{"compound": "KLiGeCl6", "space_group": "F-43m, no. 216", "method": "r²SCAN+rVV10", "average volume per atom [Å³/atom]": 24}
{"compound": "Na6OSe2", "space_group": "P-3m1, no. 164", "method": "SCAN+rVV10", "remark": "doubtful: the cell isn't fully relaxed", "average volume per atom [Å³/atom]": 20}
{"compound": "beta-tungsten monoboride", "system": "uniaxial [010] strain of +1.2%", "method": "PET-OMat-S (machine-learned potential)", "E_strain [meV/atom]": 1.391, "applied uniaxial stress (σ > 0 for tension) [GPa]": 3.512}
{"compound": "Mg2PtSi", "space_group": "P6_3/mmc, no. 194", "method": "r2SCAN meta-GGA", "phonon-limited in-plane resistivity ρab at 300 K [micro-ohm cm]": 8.831, "phonon contribution to the c-axis resistivity at 300 K [micro-ohm cm]": 72.32, "λ": 0.281, "electronic mean free path at T = 300 K [nm]": 17.06}